formation of HCO* and OH* from HCOOH* on molybdenum (110) precovered with N(CH3)2 at an areal density of 2.7 × 10¹⁴ cm⁻², surface cell area 1.12 nm² / r2SCAN+rVV10//rev-vdW-DF2 (remark: the same calculation in rev-vdW-DF2 missed its lab check on clean surfaces' barriers) / activation barrier relative to the adsorbed reactant 0.18 eV / transition-state energy relative to the separately adsorbed products 1.87 eV / change in apparent activation energy relative to the clean surface, both measured from the gas phase 0.01 eV